{"compound": "Ge2 Si1", "space_group": "P-3m1", "system": "-0.75% (0001) biaxial strain", "method": "r2SCAN", "volume [Å³ per atom]": 21.6}
{"compound": "Cd2Zn3Se2Te3", "space_group": "R3m", "method": "HSE06", "volume [Å³ per atom]": 29.0}
{"compound": "Cd1 Cu1 O1 S1", "space_group": "P4/nmm", "system": "-0.75% (100) biaxial strain", "method": "SevenNet-0 (machine-learned potential)", "volume [Å³ per atom]": 15.7}
{"compound": "Cd2 Ni3 Si1", "space_group": "R-3m", "method": "r2SCAN", "volume [Å³ per atom]": 13.5}
{"compound": "Ti2IrB2", "space_group": "P4/mbm", "method": "TPSS", "volume [Å³ per atom]": 11.0}
{"compound": "Ga5 P4 Sb1", "space_group": "Imm2", "system": "+0.5% (100) biaxial strain", "method": "PBEsol+D3", "volume [Å³ per atom]": 21.8}
{"compound": "CaLa2SnC", "space_group": "P4/mmm", "method": "LDA", "volume [Å³ per atom]": 25.6}
{"compound": "Bi1 Ca1 Mg1", "space_group": "I4/mmm", "method": "r2SCAN", "volume [Å³ per atom]": 28.2}
{"compound": "CsZnTlF4", "space_group": "I4mm", "system": "+1% uniaxial strain along [001]", "method": "optB88-vdW", "volume [Å³ per atom]": 18.4}
{"compound": "Al6 Cu2 La1 Y1", "space_group": "Amm2", "method": "r2SCAN", "volume [Å³ per atom]": 18.8}
{"compound": "Ge1 Sn4 Te5", "space_group": "R-3m", "method": "GAM", "volume [Å³ per atom]": 35.0}
{"compound": "Zr2O", "space_group": "P-3m1", "method": "HSE12s", "volume [Å³ per atom]": 15.8}